CoNi4Pt3 (P4/mmm) was studied in DFT-r2SCAN, where its minimum Co–Ni interatomic distance equals 2.43 Å and its minimum Ni–Pt interatomic distance equals 2.61 Å.
Within DFT-r2SCAN, CeBa$_2$Li$_2$S$_5$ (C2/m, no. 12) is found to have a minimum Li–S interatomic distance of 2.33 Å, a minimum Ce–S interatomic distance of 2.67 Å and a minimum Ba–S interatomic distance of 3.11 Å.
InZn$_5$Ag$_7$ (Imm2, no. 44) was studied in DFT-r2SCAN, where its Zn–Zn nearest-neighbor distance equals 2.58 Å, its minimum Ag–Zn interatomic distance equals 2.64 Å, its Ag–Ag nearest-neighbor distance equals 2.77 Å and its minimum Ag–In interatomic distance equals 3.12 Å.
Ba$_3$Na$_3$SbAs$_2$ (P$\bar{6}$2m, no. 189) was studied in r2SCAN+rVV10, where its minimum Na–As interatomic distance equals 3.13 Å, its minimum Na–Sb interatomic distance equals 3.17 Å and its minimum Ba–As interatomic distance equals 3.44 Å.
Sn$_5$GaMn$_6$Sc (P$\bar{6}$m2, no. 187) was studied in DFT-r2SCAN, where its minimum Mn–Ga interatomic distance equals 2.66 Å, its minimum Mn–Sn interatomic distance equals 2.69 Å and its minimum Sc–Sn interatomic distance equals 2.95 Å.
copper (R$\bar{3}$m, no. 166) was studied in DFT-r2SCAN, where its Cu–Cu nearest-neighbor distance equals 2.53 Å.
Within r2SCAN+rVV10, C4H8CuN2O4 (P21/c) is found to have a minimum N–H interatomic distance of 1.02 Å, a minimum H–C interatomic distance of 1.09 Å, a minimum C–O interatomic distance of 1.24 Å and a minimum Cu–O interatomic distance of 1.94 Å.
V$_3$OF$_5$ (C2/m, no. 12) was studied in r2SCAN+U, where its minimum V–O interatomic distance equals 1.92 Å and its minimum V–F interatomic distance equals 2.04 Å.
Within DFT-r2SCAN, La$_3$N$_2$S (P$\bar{3}$m1, no. 164) is found to have a minimum La–N interatomic distance of 2.58 Å and a minimum La–S interatomic distance of 2.97 Å.
Within r2SCAN+rVV10, NdH2Br (R-3m) is found to have a minimum Nd–H interatomic distance of 2.27 Å and a minimum Nd–Br interatomic distance of 3.00 Å.
Within DFT-r2SCAN, Tl$_2$RbF$_8$ (C2/m, no. 12) is found to have a F–F nearest-neighbor distance of 1.94 Å, a minimum Tl–F interatomic distance of 2.14 Å and a minimum Rb–F interatomic distance of 2.92 Å.
Within DFT-r2SCAN, Sc$_8$PSe$_3$S$_4$ (R$\bar{3}$m, no. 166) is found to have a minimum Sc–S interatomic distance of 2.57 Å, a minimum Sc–P interatomic distance of 2.60 Å and a minimum Sc–Se interatomic distance of 2.75 Å.